Simulation summary

## YbIn₂ intermetallic in P6₃/mmc, No. 194
PBEsol with spin–orbit coupling results
highest phonon energy ħω_max: 21 meV

## Ca3Ga3SbSi2O14 in P321
r²SCAN results
electron Fröhlich coupling constant: 3.76
electron polaron stabilization energy: 164 meV
conduction-band polaron mass: 1.1 m0
Frohlich coupling strength for holes: 18.8
mean polar LO phonon energy: 41 meV